| formula | symmetry | system | theory | remark | result |
|---|---|---|---|---|---|
| trigonal Ca$_2$YS$_3$ | P$\bar{3}$m1 | +1.5% [0001] uniaxial strain | LDA | - | near-Fermi-level density of states (DOS, window half-width ≈ 0.2 eV) 0.204 states/eV per atom; strain energy 1.483 meV/atom; stress along the uniaxial loading direction (positive for tension) 1.528 GPa |
| TiAl3-type NbGa$_3$ | - | - | PBEsol | - | near-Fermi-level density of states (DOS, window half-width ≈ 0.2 eV) 0.159 states/eV per atom; mean magnitude of the group velocity on the Fermi surface 3.496 10⁵ m/s; Drude ħω_p (rms average over x, y and z) 2.322 eV; basal-plane Drude plasma energy ħω_p 2.268 eV; c-axis unscreened plasma energy 2.427 eV; orientationally averaged ρλ figure of merit 43.88 10⁻¹⁶ Ω m² |
| rhombohedral PdMnO$_2$ | R$\bar{3}$m | - | LAK | - | near-Fermi-level density of states (DOS, window half-width ≈ 0.2 eV) 0.449 states/eV per atom; mean magnitude of the group velocity on the Fermi surface 3.258 10⁵ m/s; spin polarization near the Fermi level 55.46 %; largest on-site spin moment 3.756 μB |
| Ge6SiC | R3m | +0.5% uniaxial strain along [0001] | r²SCAN+rVV10 | - | near-Fermi-level density of states (DOS, window half-width ≈ 0.2 eV) 0.059 states/eV per atom; strain energy 0.303 meV/atom; stress along the uniaxial loading direction (positive for tension) 0.982 GPa |
| monoclinic Sr$_4$CdCuP$_2$As$_2$ | Pm | - | optB88-vdW | - | near-Fermi-level density of states (DOS, window half-width ≈ 0.2 eV) 0.410 states/eV per atom |
| rhombohedral Ba$_2$AuCu | R3m | +2.4% [1$\bar{1}$00] uniaxial strain, lateral dimensions fixed | HSEsol | - | near-Fermi-level density of states (DOS, window half-width ≈ 0.2 eV) 0.501 states/eV per atom; mean magnitude of the group velocity on the Fermi surface 3.890 10⁵ m/s; strain energy 3.158 meV/atom; stress along the uniaxial loading direction (positive for tension) 1.115 GPa |
| rhombohedral MoCu$_2$ | R$\bar{3}$m | - | PBEsol | - | near-Fermi-level density of states (DOS, window half-width ≈ 0.2 eV) 0.634 states/eV per atom; mean magnitude of the group velocity on the Fermi surface 5.861 10⁵ m/s; Drude ħω_p (rms average over x, y and z) 7.480 eV; basal-plane Drude plasma energy ħω_p 7.708 eV; c-axis unscreened plasma energy 7.001 eV; orientationally averaged ρλ figure of merit 6.413 10⁻¹⁶ Ω m² |
| tetragonal ScRhCuSi$_2$ | I$\bar{4}$m2 | - | r2SCAN | - | near-Fermi-level density of states (DOS, window half-width ≈ 0.2 eV) 0.598 states/eV per atom; Drude ħω_p (rms average over x, y and z) 4.867 eV; basal-plane Drude plasma energy ħω_p 4.152 eV; c-axis unscreened plasma energy 6.050 eV; orientationally averaged ρλ figure of merit 10.68 10⁻¹⁶ Ω m²; resistivity–mean free path product in the basal plane 14.17 10⁻¹⁶ Ω m² |
| Ge2STe3 | Cm | on the lattice of Si2STe3 | optB86b-vdW | - | near-Fermi-level density of states (DOS, window half-width ≈ 0.2 eV) 0.262 states/eV per atom |
| Au2AgSn3In2 | C222 | on the lattice of Au2Ni3AgIn2 | optB88-vdW | - | near-Fermi-level density of states (DOS, window half-width ≈ 0.2 eV) 0.327 states/eV per atom |
| tetragonal Zr$_2$RuIn | P4/mmm | - | mBEEF | - | near-Fermi-level density of states (DOS, window half-width ≈ 0.2 eV) 0.758 states/eV per atom |
| monoclinic CaAu$_2$P | Cm | - | PBEsol | - | near-Fermi-level density of states (DOS, window half-width ≈ 0.2 eV) 0.430 states/eV per atom; mean magnitude of the group velocity on the Fermi surface 4.392 10⁵ m/s; Drude ħω_p (rms average over x, y and z) 3.479 eV; orientationally averaged ρλ figure of merit 19.89 10⁻¹⁶ Ω m² |
| orthorhombic TaZrCN | Pmm2 | cell parameters taken from HfZrCN | r²SCAN+D3(BJ)-ATM+SOC | - | near-Fermi-level density of states (DOS, window half-width ≈ 0.2 eV) 0.222 states/eV per atom |
| SrMgNiGa | R3m | - | HSE12 | - | near-Fermi-level density of states (DOS, window half-width ≈ 0.2 eV) 0.411 states/eV per atom; mean magnitude of the group velocity on the Fermi surface 6.827 10⁵ m/s |
| IrAg7 | Fm-3m | - | HISS | - | near-Fermi-level density of states (DOS, window half-width ≈ 0.2 eV) 0.283 states/eV per atom |
| tetragonal ordered ZrCuAgIn$_{0.5}$Al$_{0.5}$ | P$\bar{4}$m2 | - | r²SCAN+SOC | - | near-Fermi-level density of states (DOS, window half-width ≈ 0.2 eV) 0.336 states/eV per atom |
| cubic Zr$_6$PdSb | Pm$\bar{3}$ | - | HSE06 | - | near-Fermi-level density of states (DOS, window half-width ≈ 0.2 eV) 0.624 states/eV per atom |
| trigonal ordered Hf$_{1.5}$Zr$_{0.5}$InC | P3m1 | - | r2SCAN | - | near-Fermi-level density of states (DOS, window half-width ≈ 0.2 eV) 0.245 states/eV per atom |
| orthorhombic GeNb$_3$C$_3$Sn | Pmm2 | (001) plane strained biaxially by +0.5% | r²SCAN+rVV10 | - | near-Fermi-level density of states (DOS, window half-width ≈ 0.2 eV) 0.464 states/eV per atom; strain energy 0.300 meV/atom; average in-plane stress (tensile positive) 0.637 GPa |
| tetragonal TiTa$_2$Al$_4$ | I4/mmm | - | PBEsol | doubtful: the average over energy may be far from the value at the Fermi level itself, and can even change the other way | near-Fermi-level density of states (DOS, window half-width ≈ 0.2 eV) 0.395 states/eV per atom |
| tetragonal MoSbBi | I4/mmm | +1.5% biaxial strain parallel to (001), zero out-of-plane strain | rVV10 | - | near-Fermi-level density of states (DOS, window half-width ≈ 0.2 eV) 0.592 states/eV per atom; strain energy 5.052 meV/atom; average in-plane stress (tensile positive) 2.017 GPa |
| trigonal GeSn$_6$C | P3m1 | (0001) plane strained biaxially by -1.2% | HSE06 | - | near-Fermi-level density of states (DOS, window half-width ≈ 0.2 eV) 0.226 states/eV per atom; strain energy 2.652 meV/atom; average in-plane stress (tensile positive) -1.326 GPa |
| tetragonal Mg$_4$GaSn | P4/mmm | - | rVV10 | - | near-Fermi-level density of states (DOS, window half-width ≈ 0.2 eV) 0.367 states/eV per atom |
| Ag3ZnIn2 | P4/mmm | - | HSE06 | - | near-Fermi-level density of states (DOS, window half-width ≈ 0.2 eV) 0.274 states/eV per atom |
| orthorhombic Cu$_2$In | Cmcm | (001) plane strained biaxially by +1% | MS-B86bl | - | near-Fermi-level density of states (DOS, window half-width ≈ 0.2 eV) 0.276 states/eV per atom |
| tetragonal Zr$_2$AuAg | P4/mmm | - | vdW-DF3-opt2 | - | near-Fermi-level density of states (DOS, window half-width ≈ 0.2 eV) 1.063 states/eV per atom; mean magnitude of the group velocity on the Fermi surface 4.542 10⁵ m/s |
| orthorhombic La$_2$Sc$_3$P$_4$As | Imm2 | +2.4% biaxial strain parallel to (010), zero out-of-plane strain | LDA | - | near-Fermi-level density of states (DOS, window half-width ≈ 0.2 eV) 0.128 states/eV per atom |
| GaGeBi | R-3m | - | PBEsol+D3(BJ) | - | near-Fermi-level density of states (DOS, window half-width ≈ 0.2 eV) 0.188 states/eV per atom |
| cubic Mg$_3$Y | Pm$\bar{3}$m | - | rev-vdW-DF2 | - | near-Fermi-level density of states (DOS, window half-width ≈ 0.2 eV) 0.912 states/eV per atom; mean magnitude of the group velocity on the Fermi surface 4.437 10⁵ m/s |
| Ga3NPSb | P3m1 | +1.5% shear strain between [0001] and [11-20] | PBEsol | - | near-Fermi-level density of states (DOS, window half-width ≈ 0.2 eV) 0.179 states/eV per atom; strain energy 0.400 meV/atom; shear stress 0.440 GPa |
| monoclinic AuAg$_2$ | C2/m | -2.25% biaxial strain parallel to (001), zero out-of-plane strain | r2SCAN | - | near-Fermi-level density of states (DOS, window half-width ≈ 0.2 eV) 0.241 states/eV per atom; strain energy 15.41 meV/atom; average in-plane stress (tensile positive) -6.784 GPa |
| tetragonal HfNb$_2$Mo$_5$ | I4/mmm | - | r2SCAN | - | near-Fermi-level density of states (DOS, window half-width ≈ 0.2 eV) 0.687 states/eV per atom |